DFT results

[r2SCAN+rVV10] Fm-3m Co2FeGa(110) on Pmmn RuB2(110): W_sep = 4.18 J/m², shortest interatomic distance across the interface = 2.12 Å, contact potential difference = -0.685 eV